First-principles data

At the DFT (PBE) level, ordered Si0.5Sn0.25Ge0.25 [Pm] shows a ΔE_mix vs. Pm SiGe and Pm SiSn of -6.980 meV atom⁻¹.